Simulation summary

* B3 AlSb, interstitial Fe (Fe_i), charge q = 0, 2S = 2: PBEsol distance from Fe to Al (the 4 nearest Al) 2.64 Å, stretching force constant between Fe and Al (the 4 nearest Al) 1.1 eV/Å², distance from Fe to Sb (the 6 nearest Sb) 3.08 Å, stretching force constant between Fe and Sb (the 6 nearest Sb) 0.3 eV/Å²